Formula	Space group	Case	Method	Result
As2 S3 Sc6 Se1	C2, monoclinic	-	HSE03	D(E) averaged from about 0.4 eV below to about 0.4 eV above E_F 0.379 states/eV per atom; E_mix (ref. Sc3AsSe2 and Sc3AsS2, both Immm) 1.439 meV/atom
Ba3 Fe2 O9 Sc1	P-3m1, trigonal	neutral Sc-on-Ba antisite (ScBa) (site 2 of 2), 30-atom simulation cell	r²SCAN	D(E) averaged from about 0.4 eV below to about 0.4 eV above E_F 0.110 states/eV per atom; total magnetization of the cell 15 μB; largest on-site spin moment 3.877 μB